Computed values

Q: What does r²SCAN+SOC give for a monoclinic Hf2TiN2(001) slab (space group C2/m, no. 12) (t_film = 22.5 Å)?
A: The average DOS within approximately ±0.2 eV of the Fermi level is 0.458 states/eV per atom.